First-principles data

a bilayer van der Waals heterostructure of PtSe2 on HfSe2 in the antiparallel AbC BaC configuration (stacking notation starts at the bottom, capitals mark anions, common in-plane lattice imposed on the layers) was studied in HSE06-D3(BJ) on r²SCAN+rVV10 geometries (remark: not checked against measurements), where its potential step (top vacuum minus bottom vacuum) equals -159.5 mV.

Within optB86b-vdW, a parallel bilayer of BN in Ab Bc stacking (under a vertical pressure of 8 GPa, sites lettered from the bottom, anions in capitals) (remark: not checked against measurements) is found to have a potential step (top vacuum minus bottom vacuum) of 336.9 mV, a rigid-layer shear mode frequency of 62.5 cm⁻¹, a layer-breathing mode (LBM) frequency for rigid layers of 165.9 cm⁻¹ and an atom-averaged electrostatic potential of the upper layer minus that of the lower layer of 326.5 mV.

a bilayer of GaSe-type Ga2SSe (Se-Ga-Ga-S from the bottom) on H-MoTe2 in AbA CbbC stacking (stacking notation starts at the bottom, capitals mark anions, common in-plane lattice imposed on the layers) was studied in rev-vdW-DF2 (remark: not checked against measurements), where its potential step (top vacuum minus bottom vacuum) equals -202.2 mV, its rigid-layer shear mode frequency equals 12.0 cm⁻¹ and its layer-breathing mode (LBM) frequency for rigid layers equals 23.8 cm⁻¹.

a two-quintuple-layer α-In2Se3 slab with stacking sequence AbBcA-BaCcB and both tetrahedral sides turned away from the van der Waals gap (under +2% biaxial strain, stacking listed bottom to top, anions in uppercase) was studied in HSE06-D3(BJ) on r²SCAN+rVV10 geometries (remark: not checked against measurements), where its potential step (top vacuum minus bottom vacuum) equals 10.6 mV.

an antiparallel bilayer of PtSe2 in AbC AcB stacking (at -2% biaxial strain, sites lettered from the bottom, anions in capitals) was studied in HSE06-D3(BJ) on r²SCAN+rVV10 geometries (remark: not checked against measurements), where its potential step (top vacuum minus bottom vacuum) equals 75.8 mV.

a parallel bilayer of PtS2 on HfS2 midway between AbC AbC and AbC BcA stacking (stacking notation starts at the bottom, capitals mark anions, common in-plane lattice imposed on the layers) was studied in optB86b-vdW (remark: not checked against measurements), where its potential step (top vacuum minus bottom vacuum) equals -35.1 mV.

a 3-layer stack of GaS in AbbA CaaC AccA stacking (sites lettered from the bottom, anions in capitals) was studied in HSE06-D3(BJ) on r²SCAN+rVV10 geometries (remark: not checked against measurements), where its potential step (top vacuum minus bottom vacuum) equals 7.0 mV and its P_2D (out of plane, positive upward) equals 0.062 pC/m.

Within optB86b-vdW, an antiparallel bilayer of SnS2 in AbC AcB stacking (under a vertical pressure of 2 GPa, sites lettered from the bottom, anions in capitals) (remark: not checked against measurements) is found to have a potential step (top vacuum minus bottom vacuum) of 38.0 mV, a rigid-layer shear mode frequency of 28.6 cm⁻¹, a layer-breathing mode (LBM) frequency for rigid layers of 46.1 cm⁻¹ and an atom-averaged electrostatic potential of the upper layer minus that of the lower layer of 38.3 mV.

a bilayer of α-In2Se3-type Ga2S3 (fourfold side down) in AbBcA BcCaB stacking (site letters run upward through the stack, cations lowercase and anions uppercase) was studied in optB86b-vdW (remark: not checked against measurements), where its potential step (top vacuum minus bottom vacuum) equals -2779.0 mV, its rigid-layer shear mode frequency equals 16.7 cm⁻¹ and its layer-breathing mode (LBM) frequency for rigid layers equals 28.1 cm⁻¹.

Within HSE06-D3(BJ) on r²SCAN+rVV10 geometries, MoSSe on WSe2 (bilayer, AbA CbC, Se-Mo-S bottom to top) (stacking notation starts at the bottom, capitals mark anions, common in-plane lattice imposed on the layers) (remark: not checked against measurements) is found to have a potential step (top vacuum minus bottom vacuum) of -789.3 mV.

a bilayer of WSSe (S-W-Se from the bottom) midway between AbA BcB and AbA CaC stacking (site letters run upward through the stack, cations lowercase and anions uppercase) was studied in HSE06-D3(BJ) on r²SCAN+rVV10 geometries (remark: not checked against measurements), where its potential step (top vacuum minus bottom vacuum) equals 1446.5 mV.

Within optB86b-vdW, an antiparallel bilayer of GaS on H-MoTe2 in AbA BaaB stacking (stacking notation starts at the bottom, capitals mark anions, common in-plane lattice imposed on the layers) (remark: not checked against measurements) is found to have a potential step (top vacuum minus bottom vacuum) of 1.5 mV, a rigid-layer shear mode frequency of 15.6 cm⁻¹ and a layer-breathing mode (LBM) frequency for rigid layers of 28.2 cm⁻¹.